Task: estimate the PBEsol result for In$_8$N$_3$As$_4$P in P3m1, No. 156.
Answer: atomic volume 22.7 Å3/atom

Task: estimate the SevenNet-0 (machine-learned potential) result for BaAg2MnS4 in I222 (remark: doubtful: it relaxed to a cell whose proportions differ from the given one's by over 8%).
Answer: ΔH$_f$ -0.73 eV per atom

Task: estimate the r²SCAN result for ditantalum silicide (Ta$_2$Si) in I4/mcm, No. 140 (+1.6% uniaxial strain along [110]).
Answer: atomic volume 16.1 Å3/atom

Q: What does PBEsol give for Ag$_2$CuAsTe$_4$ in I$\bar{4}$, No. 82 (on the lattice of Ag2CuPTe4)?
A: The density of states within about 0.2 eV of the Fermi energy is 0.291 states/eV per atom.